Simulation summary

| Crystal | Symmetry | Case | Theory | Remark | Result |
|---|---|---|---|---|---|
| RuSi | Pm-3m | dissolved Cu, rich limits set by the pure elements or spontaneous vacancies, ignoring other compounds | DFT (r2SCAN) | this method missed its lab check; this route is in doubt | equilibrium activation energy of diffusion by Ru vacancies, from its most stable site (Ru-rich) 5.88 eV; equilibrium activation energy of diffusion by Ru vacancies, from its most stable site (Si-rich) 5.07 eV |
| In-Ga-O in the amorphous phase (In:Ga at. ratio 1:5) | - | O atom (bonded to 3 Ga; to 1 In and 3 Ga without the defect; 2.89 Å from the defect) at an O vacancy (charge 0; the missing O was bonded to 3 Ga; nearest metals Ga at 1.5 Å, Ga at 1.6 Å, Ga at 2.1 Å, Ga at 3.3 Å and Ga at 3.4 Å) | LAK on r2SCAN geometries | such values missed their lab check; a learned potential made the glass | quadrupole coupling C_Q of ¹⁷O 2.77 MHz |
| InF3(01-12) slab | - | ligand transfer F* + Zn(CH3)2 → CH3* + ZnF(CH3), which hands CH3 to a top In atom (originally bonded to 6 F), 1.17 nm² surface cell | r2SCAN+rVV10 | the saddle may be that of another motion | C-In distance at the transition state (a bond that the reaction forms) 2.35 Å; Zn-F distance at the transition state (a bond that the reaction forms) 2.25 Å; Zn-C distance at the transition state (a bond that the reaction breaks) 2.05 Å; F-In distance at the transition state (a bond that the reaction breaks, shorter of two) 2.12 Å; F-In distance at the transition state (a bond that the reaction breaks, longer of two) 2.19 Å; lower bound on the transition state's imaginary frequency 43 cm-1 |
| Tb-substituted m-phase Hf0.5Zr0.5O2 (P21/c) with a Tb cation fraction of 6.25% and a compensating O-vacancy fraction of 1.56% | - | zero stress, one Hf15Zr15Tb2O63 special quasirandom structure (SQS) | r2SCAN+rVV10 | not checked against measurements | shortest edge of the pseudocubic cell 5.151 Å; middle edge of the pseudocubic cell 5.211 Å; longest edge of the pseudocubic cell 5.313 Å |
| F2 on the bare (111) surface of bixbyite In2O3 | - | molecular adsorbate, areal density 0.56 nm⁻² | r2SCAN+rVV10 | at best metastable, as a reacted form is lower in r2SCAN+rVV10 | deformation energy of the surface 0.07 eV; deformation energy of the adsorbate 0.34 eV; interaction energy of the deformed adsorbate and surface -0.79 eV; nonlocal dispersion term of the adsorption energy -0.11 eV; zero-point energy change on adsorption 0.01 eV; highest harmonic wavenumber of the adsorbate 559 cm-1 |
| fluorinated wurtzite ZnO(10-10), with 11.9 F per nm² | - | etch step *ZnF2 + HCl(g) → *ZnF2-Cl + H (on 1 O), where Cl is shared with Zn (HCl splitting its H-Cl bond), 1.34 nm² cell | r2SCAN+rVV10 | the surface is metastable, as it has a lower form | zero-point correction to the adsorption energy before reaction 0.05 eV; zero-point correction to the reaction energy (from the separated reactants to the product) 0.14 eV |
| ZnTe | - | fluorine incorporated on the tellurium sublattice, q = +1, with off-site relaxation of the fluorine atom | hybrid DFT (HSE06) | - | distance from F to Zn (the 2 nearest Zn among the neighbors of F and of its starting site) 2.02 Å; stretching force constant between F and Zn (the 2 nearest Zn among the neighbors of F and of its starting site) 3.2 eV/Å²; distance from F to Zn (the 3rd to 4th nearest Zn among the neighbors of F and of its starting site) 3.86 Å; stretching force constant between F and Zn (the 3rd to 4th nearest Zn among the neighbors of F and of its starting site) -0.2 eV/Å² |
| C | Fd-3m | O on C's site next to S on C's site, charge +1, spin 1/2, about Cs symmetry, nucleus: C with 4 C at 1.50 to 1.56 Å, 1.5 Å from the atom with the most spin | hybrid DFT (HSE06) | - | principal ¹³C hyperfine value (smallest in size) -16.8 MHz; principal ¹³C hyperfine value (middle in size) -18.3 MHz; principal ¹³C hyperfine value (largest in size) -19.8 MHz; core-polarization part of the isotropic ¹³C hyperfine coupling 3.17 MHz |
| W | Im-3m | ordered alloy with niobium at a site fraction x = 1/16 on the tungsten sublattice, W15Nb cell in Pm-3m, no net charge, uniaxial-stress tension in [100], other stress components zero | DFT (r2SCAN) | not checked against measurements; earlier instabilities weren't tested; too small to tell from the k-mesh's error | change in the ideal tensile strength from the pure host's 0.8 % |
| formation of Al(N(CH3)2)* and acac* from Al(N(CH3)2)(acac)* on the Al/Ru-terminated (110) facet of RuAl | - | acac: acetylacetonate | optB88-vdW//rev-vdW-DF2 | this method puts whole depositions too far uphill | reaction energy (each species adsorbed separately) 0.83 eV |
| In-Zn-O in the amorphous phase (In:Zn at. ratio 1:5) | - | O atom (neighbours Zn at 1.97 Å (which has 4 O), In at 2.06 Å (4 O), In at 2.10 Å (5 O); 2.43 Å from the defect) at an O vacancy holding one H (charge +1; as H on metal; the missing O was bonded to 2 In and 2 Zn; nearest metals Zn at 1.9 Å, In at 2.2 Å, In at 2.4 Å, Zn at 2.7 Å and Zn at 3.6 Å) | r2SCAN ΔSCF | not checked against measurements; a learned potential made the glass; without the cell's charged background, about 0.2 eV higher per unit of positive charge | core-level O 1s binding-energy shift (relative to its element's mean in the defect-free film) 0.21 eV |
| OH-on-Ga, H-on-As terminated GaAs(110) at one adsorbate per top atom | - | etch step *AsH + HCl(g) → Cl (on 1 Ga) + *AsH-H (HCl splitting its H-Cl bond), 1.35 nm² surface cell | r2SCAN+rVV10 | the surface is metastable, as it has a lower form | length of the new As-H bond in the product 1.50 Å |
| aqueous ligand substitution [ReO3(OH)(H2O)] + C2H5NO2 → [ReO3(C2H4NO2)(H2O)] + H2O | - | ligand, in any protonation state: glycinate | ωB97M-V/SMD//B3LYP-D4 with no outer waters | not checked against measurements, and ωB97M-V/SMD's mean absolute error on binding constants is 9.3 log units | log10 of the equilibrium constant at 25 °C 3.6; standard Gibbs energy of reaction at 25 °C -20.7 kJ/mol |
| NH3 on θ-CuAl2(101), Al/Cu termination | - | - | r2SCAN+rVV10//rev-vdW-DF2 | the same calculation in rev-vdW-DF2 missed its lab check on binding energies | harmonic free energy of adsorption at 10 Pa (200 °C) 0.12 eV; harmonic free energy of adsorption at 10 Pa (300 °C) 0.34 eV; harmonic free energy of adsorption at 10 Pa (400 °C) 0.56 eV |
| Ga dangling bond back-bonded to three N atoms near the Al2O3/Al0.25Ga0.75N(0001) interface | - | 0.9 Å into the Al0.25Ga0.75N from interface 1, the Ga face, (0001), of Al0.25Ga0.75N against Al2O3, total charge 0, reaction: among the atoms of Ga-F + H2O, a step that breaks Ga-F, O-Al, Al-F and O-H and forms O-H, Al-O and Al-F | hybrid DFT (HSE06) | one path at one site in one model; not checked against measurements | energy of the final state relative to the neutral passivated site alone and H2O in the gas 0.47 eV |
| the reaction Rh(CH2CHCH2)3* → Rh(CH2CHCH2)2* + CH2CHCH2* on Rh(211) precovered with 7.9 NH per nm² | - | 1.78 nm² cell | optB88-vdW//rev-vdW-DF2 | the same calculation in rev-vdW-DF2 missed its lab check on clean surfaces' barriers; an adsorbed state may be short-lived | activation barrier from the adsorbed reactant 0.17 eV |
| ZrHfO4 | Cmmm | scandium incorporated on the zirconium sublattice | DD-RSH-CAM | this method missed its lab check | lowest stable charge -1 e |
| gas-phase protolysis Sc(N(CH3)2)3 + HBr → Sc(N(CH3)2)2Br + HN(CH3)2 | - | - | PW6B95-D3(BJ)//ωB97X-D3(BJ) | the same calculation in ωB97M-V missed its lab check on transition metals' reaction enthalpies | reaction enthalpy at 298 K -134.2 kJ/mol |
| aqueous conversion of [Pb(C3H4N2)2(H2O)4]²⁺ (distorted pentagonal pyramidal, singlet, ligand bound by 2 ring N, protonated at ring N ×2) to [Pb(C3H4N2)2(H2O)3]²⁺ (square pyramidal, singlet, ligand bound by 2 ring N, protonated at ring N ×2) | - | balanced by liquid water; ligand, in any protonation state: pyrazole | PBE0-D3(BJ)/SMD//B3LYP-D4 with no outer waters | not checked against measurements | standard Gibbs energy change at 25 °C -15.7 kJ/mol |
| Al2MgO4 spinel | - | interstitial titanium | DD-RSH-CAM | a lower state may be missing; this method missed its lab check on levels | zero phonon line (hole capture at charge +2) 5.52 eV; relaxation energy (hole capture at charge +2) 1.51 eV; mean phonon energy (hole capture at charge +2) 87 meV; lower bound on the Huang Rhys factor (hole capture at charge +2) 17.2; classical barrier to nonradiative capture (hole capture at charge +2) 2.67 eV; emission peak if radiative (hole capture at charge +2) 4.01 eV |
| amorphous Ga-Zn oxide (Ga:Zn = 1:1) | - | Ga atom (bonded to 5 O; to 4 O without the defect; 3.82 Å from the defect) at interstitial H (charge -1; as H on metal; nearest metals Zn at 1.6 Å, Zn at 2.2 Å, Zn at 2.4 Å, Zn at 2.8 Å and Ga at 2.8 Å) | LAK on r2SCAN geometries | such values missed their lab check; a learned potential made the glass; usually not the lowest form at this charge; includes a lasting rearrangement of the glass; the sign means little, as η is near 1 | quadrupole coupling C_Q of ⁷¹Ga -14.1 MHz |
| adsorbate-free amorphous HfO2 | - | ligand transfer O* + CF4 → O-CF3* + F*, which hands F to a top Hf atom (originally bonded to 5 O), 1.19 nm² surface cell | r2SCAN+rVV10 | not checked against measurements; a lower path may exist; one patch of a glass that a learned potential made | activation barrier (from the adsorbed state) 1.66 eV; transition-state energy (relative to the separated reactants) 1.16 eV; reverse barrier 3.34 eV; overall barrier (largest rise from any state to a later one) 1.66 eV |
| amorphous oxide with a metal composition of In:Ga:Zn = 10:1:1 | - | In atom (bonded to 6 O; to 5 O without the defect; 3.83 Å from the defect) at an O vacancy (charge +2; the missing O was bonded to 2 In and 1 Ga; nearest metals Ga at 2.1 Å, In at 2.4 Å, In at 2.4 Å, Zn at 2.9 Å and In at 3.5 Å) | DFT (r2SCAN) | not checked against measurements; a learned potential made the glass; without the cell's charged background, about 0.2 eV higher per unit of positive charge; with the core hole its sign may differ | initial-state In 1s binding-energy shift (relative to its element's mean in the defect-free film) -0.27 eV; initial-state In 1s binding-energy shift (relative to the same atom without the defect) -0.48 eV |
| α-Al2O3 | R-3c | fluorine incorporated on the oxygen sublattice adjacent to hafnium incorporated on the aluminum sublattice, charge 0, atom: O with 2 Al at 1.77 to 1.79 Å and 1 Hf at 2.05 Å, 2.0 Å from the defect | r2SCAN ΔSCF | such values missed their lab check | core-level O 1s binding-energy shift (relative to the perfect crystal) -1.13 eV; initial-state part of the O 1s shift (relative to the perfect crystal) -0.73 eV; final-state (screening) part of the O 1s shift (relative to the perfect crystal) -0.40 eV |
| gaseous Ru(C2H5)(acac)2I(CO) | - | acac: acetylacetonate | ωB97X-D3(BJ) | - | dipole moment 5.46 D |
| otherwise uncovered (10-10) surface of AlN | - | reaction Ga(CH3)3(g) + NH2* → NH(Ga(CH3)2)* + CH4(g) (exchange with a surface group; the two bonds swap partners) at a surface Al atom, neighbouring N site occupied by H, cell area 1.23 nm² | rev-vdW-DF2//r2SCAN+rVV10 | not checked against measurements; the reference surface relaxed to a lower form; the surface rearranged as it relaxed | adsorption energy before reaction (negative if bound) -1.50 eV |
| amorphous oxide with a metal composition of In:Ga:Zn = 5:1:6 | - | Zn atom (bonded to 4 O; 3.32 Å from the defect) (the lower in shift of 2 such) at an O vacancy holding one H (charge -1; as H on metal; the missing O was bonded to 2 In and 1 Ga; nearest metals Ga at 1.6 Å, In at 1.7 Å, In at 2.4 Å, Zn at 3.3 Å and Zn at 3.7 Å) | DFT (r2SCAN) | not checked against measurements; a learned potential made the glass; it may ionize in a larger cell; metals trap two of the electrons, and in HSE06 such forms are almost never as stable as charge +1; without the cell's charged background, about 0.2 eV higher per unit of positive charge; with the core hole its sign may differ | initial-state Zn 1s binding-energy shift (relative to its element's mean in the defect-free film) -0.07 eV; initial-state Zn 1s binding-energy shift (relative to the same atom without the defect) -0.12 eV |
| Ta-terminated (0001) face of θ-TaN | - | ordered monolayer of the amine C6H7N (R-NH2 → RNH2*, R = phenyl), areal density 3.84 nm⁻², 2-molecule supercell | rev-vdW-DF2 | not checked against measurements; the uncoated surface has a lower, rebuilt form; a ring has leant over, and binds through its carbons | reaction energy per molecule (from the uncoated surface and the gas, negative if favourable) -2.34 eV; reaction energy per area (from the uncoated surface and the gas, negative if favourable) -9.0 eV/nm² |
| MgO | - | antimony incorporated on the magnesium sublattice, defect charge -1, conc. 1E20 cm-3, temp. 300 K, relaxation-time approx., w/o free-carrier scattering | r2SCAN + T-matrix and Boltzmann transport | this method missed its lab check on dopants that give free carriers; the defect's scattering is probably a little low; may not be converged in the phonon mesh | phonon frequency (below which 50% of the heat is carried) 7.8 THz; phonon mean free path (below which 50% of the heat is carried) 11 nm |
| 4H-SiC | - | aluminum incorporated on the silicon sublattice adjacent to scandium incorporated on the silicon sublattice, most stable geometry for each charge state | hybrid DFT (HSE06) | the pair may not be bound; its two charges lie on unlike sites or axes; not checked against measurements | transition level above valence band (-1/-2) 1.17 eV; pressure coefficient of the transition level's height above the valence band (-1/-2) 7 meV/GPa; pressure coefficient of the transition level's depth below the conduction band (-1/-2) -4 meV/GPa |
| amorphous oxide with a metal composition of In:Ga:Zn = 2:2:1 | - | O atom (neighbours Ga at 1.84 Å (which has 4 O), In at 2.11 Å (5 O), In at 2.22 Å (5 O)), defect-free, melt-quenched sample 6, broadened by 1 eV, energy scale aligned to the experimental peak of ZnO | r2SCAN with half a core hole | such values missed their lab check; a learned potential made the glass | onset of the O K-edge absorption (where the cross-section reaches 0.25 Mb) 531.57 eV; centroid of the O K-edge absorption (over 528 to 548 eV) 538.48 eV; peak energy of the O K-edge absorption (1st of 3 peaks) 534.3 eV; peak energy of the O K-edge absorption (2nd of 3 peaks) 537.8 eV; peak energy of the O K-edge absorption (3rd of 3 peaks) 544.1 eV |
| a-SiO2 terminated by OH at an areal density of 4.1 nm⁻² | - | band of the antisymmetric C-H stretch of CH3 bonded to O (2 modes per cell) at the reacting site after the step O-H* + SiMe3(OMe) → O-SiMe2(OMe)* + CH4, cell area 1.5 nm² | r2SCAN+rVV10 | such values missed their lab check in r2SCAN+rVV10; one small patch, and a learned potential made the glass; the product may have lower forms | harmonic wavenumber (intensity-weighted mean) 3102 cm-1; anharmonic wavenumber (Morse estimate) 2974 cm-1; harmonic wavenumber with D in place of H 2303 cm-1 |